First-principles data

crystal, system, theory, remark, a_iso(⁸⁷Sr) [MHz], axial hyperfine constant b(⁸⁷Sr) (with A∥ = a + 2b) [MHz]
antiferrodistortive strontium titanium oxide, "pair made of an O-site vacancy and a Sr-site vacancy (V_{O}–V_{Sr}), charge +1, spin 1/2, on the O site with 4 Sr and 2 Ti at a mean 2.49 Å, about C1 symmetry, nucleus: Sr with 12 O at 2.64 to 2.96 Å, 2.94 Å from the atom with the most spin", r²SCAN on HSE06 geometries, this charge is never the stable one; some of the distortion may be the host's own; the isotropic part lacks core polarization, 2.63, 0.14